We ran r2SCAN+rVV10 on Ni substituting for Cu (9-fold site) in KCu3Se2 in C2/m (1 in 18) and found that its substitutional energy is 0.47 eV.
We ran DFT (PBEsol) on a substitutional Al impurity at the Si site (site 2 of 2) in Sn3Si3N8 in C2 (1 of 6 replaced) and found that its substitutional energy is 0.45 eV.
We ran r2SCAN meta-GGA on a substitutional Co impurity at the Ni site in Mn-Ni-Zn compound MnNi2Zn in Fm-3m (1 of 16 replaced) and found that its substitutional energy is 0.30 eV.
We ran r2SCAN+rVV10 on a substitutional B impurity at the Sn site in CdI2-type SnSe2 (1 of 9 replaced) and found that its substitutional energy is 2.73 eV.
We ran r2SCAN+D3(BJ) on a substitutional Sn impurity at the Ga site in Sc2GaAl2N5 (scandium gallium aluminum nitride) in R-3m (1 of 4 replaced) and found that its substitutional energy is 2.21 eV.
We ran PBEsol+D3(BJ) on Sb substituting for Sn in Cu2HgSnTe4 in I-42m (1 in 4) (remark: doubtful: it includes the strain energy of another functional's geometry) and found that its substitutional energy is 0.97 eV.
When a substitutional Cd impurity at the Mg site in Mg-Au-Ag compound Mg2AuAg in P4/mmm (1 of 16 replaced) is calculated with r2SCAN meta-GGA, the substitutional energy is 0.49 eV.
We ran vdW-DF2 on a substitutional Pb impurity at the Ga site (site 1 of 2) in InCu3Ga4O8 (indium copper gallium oxide) in Pmm2 (1 of 8 replaced) and found that its substitutional energy is 3.51 eV.